Simulation summary

ωB97M-V//ωB97X-D3(BJ) predicts that the gas-phase dissociative electron attachment e⁻ + BH(iPr)2 → B(iPr)2⁻ + H (remark: not checked against measurements) has a thermochemical threshold energy at 0 K of 4.19 eV.
LAK on r2SCAN+rVV10 geometries predicts that Se-site-doped 2H-WSe2 (P63/mmc) with an atomic ratio Cl/(Se + Cl) of 1.56% (5.0×10²⁰ cm⁻³) (bulk layered crystal, periodic array of neutral dopants, at the undoped r2SCAN+rVV10 lattice, no spin-orbit coupling) (remark: not checked against measurements) has a magnetic moment per dopant of 0.38 μB, a magnetic moment on Cl of 0.01 μB and a magnetic moment on Cl's neighbors of 0.28 μB.
HSE06 predicts that a Cu-for-Y substitution in cubic Y2O3 (on the Y site with 6 O neighbours at a mean 2.28 Å, net spin 1 μB at charge -1 and 0 μB at charge -2) (remark: it has rearranged away from the named sites) has a mass-weighted displacement ΔQ between the charge states (-1/-2) of 4.78 amu^½ Å and a largest displacement of an atom between the charge states (-1/-2) of 0.50 Å.
r2SCAN+rVV10 predicts that polar orthorhombic (Pca21) Hf0.5Zr0.5O2 with Y on 6.25% of the cation sites and W on 3.12% of the cation sites (stress-free, one quasi-random Zr15Hf14Y2WO64 cell, uniform polarization reversal with oxygen crossing the cation planes, through Pbcm) (remark: this method missed its lab check; real films switch at far lower fields) has an intrinsic coercive field from the path's steepest slope (forward) of 15.9 MV/cm and an intrinsic coercive field from the path's steepest slope (backward) of 15.7 MV/cm.
r2SCAN+rVV10 predicts that the reaction Mg* + F* + CH3SH(g) → Mg(SCH3)* + HF(g) at a top Mg atom (originally bonded to 5 F) on (110)-oriented MgF2 surface (1.58 nm² cell) (remark: not checked against measurements) has a reaction energy of the ligand's uptake of 1.31 eV.
HSE06 on r2SCAN geometries gives an O atom (bonded to 4 In; 3.18 Å from the defect) at an O vacancy with one H 2.6 Å away (charge -1; as H on metal; the missing O was bonded to 2 In and 1 Ga; the metals nearest to the vacant site are In at 1.4 Å, In at 1.9 Å, Ga at 2.2 Å, In at 3.4 Å and In at 3.4 Å) in amorphous InGaO_x (In/Ga = 2/1) (remark: such values missed their lab check; a learned potential made the glass; metals trap two of the electrons, and in HSE06 such forms are almost never as stable as charge +1) a quadrupole coupling C_Q of ¹⁷O of 1.93 MHz.
HSE06 on r2SCAN geometries predicts that bulk SiGe (F-43m) in which Mg substitutes for 6.25% of the Ge (N_Mg = 1.5×10²¹ cm⁻³) (ordered alloy, periodic array of neutral dopants, at the undoped r2SCAN lattice, no spin-orbit coupling) (remark: not checked against measurements) has a calculated band gap of the undoped host of 1.091 eV.
HSE06 predicts that a La–vacancy defect pair (La_{Hf}–V_{O}) in HfO2 (Pca21) (charge 0, spin 1/2, on the O site with 3 Hf at a mean 2.10 Å, about C1 symmetry, nucleus: O with 3 Hf at 2.03 to 2.24 Å, 4.01 Å from the atom with the most spin) (remark: the electron may be partly the host's own) has an isotropic ¹⁷O hyperfine coupling a of -7.50 MHz, an axial ¹⁷O hyperfine coupling b (A∥ = a + 2b) of -1.96 MHz, a quadrupole coupling eQVzz/h of ¹⁷O of 1.81 MHz, a field-gradient asymmetry η of 0.47, a net spin on the atom (in its Voronoi cell) of 0.035 electrons and a net s spin on the atom (in its PAW sphere) of 0.001 electrons.
DD-r2SCAN predicts that a vanadium-for-Hf substitution in HfSiO4 (I41/amd) (in its lowest form at each charge) (remark: not checked against measurements) has a relaxation volume (charge 0) of -7.8 Å³.
DLPNO-CCSD(T)/CBS//B3LYP-D4 plus ωB97M-V/SMD solvation gives the aqueous cleavage of the Si-O bond of SiF3-OSi(OH)3 (a cluster model of SiO2) by OH⁻ (1 further explicit water, etchant at 1 mol/L, a second alternative to the lowest path found, associative path) (remark: this method missed its lab check; with so few waters the barrier may be far off) a Gibbs energy barrier at 25 °C (largest rise from the reactants or any minimum reached first) of 102.5 kJ/mol.
HSE06 (partly with r2SCAN force constants) + T-matrix and Boltzmann transport gives Hf on B's site in cubic BAs (F-43m) (charge -1, Hf relaxed off the site, like an interstitial beside a vacancy, no free-carrier scattering) (remark: the same calculation in r2SCAN missed its lab check on dopants that give free carriers; may not be converged in the phonon mesh; rough, as its electronic state depends on the k-points; rough, as a distortion around the defect is nearly unstable) a threshold defect concentration (lowering the lattice thermal conductivity at 300 K by 10%) of 1.4e+17 cm⁻³ and a threshold defect concentration (lowering the lattice thermal conductivity at 300 K by 50%) of 1.4e+18 cm⁻³.
ωB97X-D3(BJ) predicts that Mo(N(CH3)2)4(g) + N2H4(g) → Mo(N(CH3)2)3(NH2NH)(g) + HN(CH3)2(g) has a reaction entropy at 298 K and 1 bar of 7.5 J/(mol K) and a zero-point contribution to the reaction enthalpy of 4.7 kJ/mol.
RPBE on rescaled r2SCAN geometries gives a freestanding 1.17-nm-thick (110)-oriented thin film of Nb (Im-3m) (5 atomic layers, with 6.4 F atoms/nm² adsorbed in an ordered layer on the top face, 300 K, current along [001]) (remark: not checked against measurements) a ballistic conductance per width (Fermi level shifted by -0.2 eV) of 22.8 G₀/nm, a ballistic conductance per width (Fermi level shifted by -0.1 eV) of 21.3 G₀/nm, a ballistic conductance per width (Fermi level shifted by +0.1 eV) of 20.2 G₀/nm and a ballistic conductance per width (Fermi level shifted by +0.2 eV) of 18.8 G₀/nm.
r2SCAN molecular dynamics predicts that the recoil ejection of W from the surface of tungsten (110) (clean starting surface, added oxygen coverage 1.2 nm⁻²) (kick along the outward normal to the W atom, which has 10 W-W and 1 W-O bonds to the surface and lies 1.16 Å below the highest atom, 0.85 nm² cell at 0 K, one trajectory after a recoil of 11.45 eV) has a gain in potential energy (at 159.25 fs) of 9.66 eV, a gain in potential energy (at 207.25 fs) of 9.97 eV and a gain in potential energy (at 261.25 fs) of 10.12 eV.
rev-vdW-DF2 predicts that the reaction Ni(CH2CHCH2)2(g) + 17 O3(g) → Ni(s) + 6 CO2(g) + 17 O2(g) + 5 H2O(g) (remark: this method missed its lab check, putting depositions too far uphill) has an electronic reaction energy of -58.96 eV, a reaction free energy with each gas at 1 bar (200 °C) of -65.38 eV, a reaction free energy with each gas at 1 bar (300 °C) of -66.80 eV and a reaction free energy with each gas at 1 bar (400 °C) of -68.18 eV.
optB88-vdW on rev-vdW-DF2 geometries gives an ordered monolayer of the thiol C10H5F17S (R-SH → RS* + ½ H2, R = 1H,1H,2H,2H-perfluorodecyl) on pristine Re(0001) (3.05 molecules per nm², 1 per cell) (remark: not checked against measurements) a reaction energy per molecule (from the uncoated surface and the gas, negative if favourable) of -3.09 eV.
r2SCAN+rVV10 predicts that a single Mo adatom on the Al(111) surface whose outermost layer is one-quarter Mg (remark: this method missed its lab check on metal adatoms; the adatom is metastable, as it's lower once it enters or rearranges the surface; functionals disagree on its spin; the added element's arrangement is assumed) has an adsorption energy from the free atom (negative if bound) of -2.912 eV.
HSE06 ΔSCF on r2SCAN geometries predicts that an Au-for-Ga substitution in zinc blende GaP (F-43m) (charge -2, atom: Ga with 4 P at 2.31 to 2.38 Å, 3.8 Å from the defect) (remark: such values missed their lab check, which had only other elements; one k-point can split like atoms by about 0.3 eV) has a core-level Ga 2p binding-energy shift (relative to the perfect crystal) of -0.71 eV.
HSE06 on r2SCAN geometries predicts that an O atom (bonded to 2 In and 1 Zn; 3.73 Å from the defect) at an O vacancy holding one H (charge -1; as H on metal; the missing O was bonded to 3 In and 1 Zn; nearest metals In at 2.1 Å, In at 2.1 Å, In at 2.4 Å, Zn at 2.4 Å and Zn at 3.0 Å) in non-crystalline InGaZnO4 (remark: such values missed their lab check; a learned potential made the glass; it may ionize in a larger cell; metals trap two of the electrons, and in HSE06 such forms are almost never as stable as charge +1) has a quadrupole coupling C_Q of ¹⁷O of 5.03 MHz.
harmonic transition-state theory on RPBE//rev-vdW-DF2 predicts that the cleavage of CCCHCC* into CCHCC* and C* on Al/Cu-terminated θ-CuAl2(101) (remark: the surface itself rearranges; the saddle has no imaginary mode on a rigid slab; the barrier may be too low, as DFT didn't follow the whole path) has a log10 of the backward rate constant in s⁻¹ (300 °C, per site at unit coverages) of 7.1.
r2SCAN+rVV10 predicts that layered hexagonal phase of AlN containing lithium at 2.08% and titanium at 4.17% of the cation sites, constrained to stay flat (stress-free, one quasi-random Al45Ti2LiN48 cell) has an effective coordination number of Al of 4.7, a mean bond length of Al of 1.945 Å, an effective coordination number of Ti of 4.7, a mean bond length of Ti of 1.970 Å, an effective coordination number of Li of 4.8 and a mean bond length of Li of 2.068 Å.
r2SCAN ΔSCF on r2SCAN+rVV10 geometries gives a Hf atom (bonded to O and 11 C, and to O of the surface) of intact adsorbed Hf(MeCp)2Me(OMe) on hydroxylated monoclinic ZrO2 (-111) facet with 4.5 μ-OH groups per nm² (coverage 0.75 per nm²) (remark: its lab check passed, but had no case like this; its calibration, in a metal, may not carry over; less sure for a transition metal in a compound) a core-level Hf 4f7/2 binding energy (from the vacuum level of the adsorbate-free surface, calibrated to one measured line) of 20.81 eV.
rev-vdW-DF2 predicts that bromine adatom on a free-standing trigonal-prismatic (2H) MoSe2 monolayer (remark: such values missed their lab check) has a transition level above valence band (+1/0) of -0.15 eV, a transition level below conduction band (+1/0) of 1.64 eV, a transition level relative to the vacuum level (+1/0) of -5.68 eV, a transition level above valence band (0/-1) of 0.67 eV, a transition level below conduction band (0/-1) of 0.82 eV and a transition level relative to the vacuum level (0/-1) of -4.86 eV.
LAK on r2SCAN geometries predicts that an O atom (bonded to 3 Ga; 2.86 Å from the defect) at an O vacancy (charge +2; the missing O was bonded to 2 Ga; nearest metals Ga at 2.2 Å, Ga at 2.7 Å, Ga at 2.9 Å, In at 3.4 Å and In at 3.5 Å) in amorphous InGaO_x (In/Ga = 1/2) (remark: such values missed their lab check; a learned potential made the glass) has a quadrupole coupling C_Q of ¹⁷O of 6.13 MHz.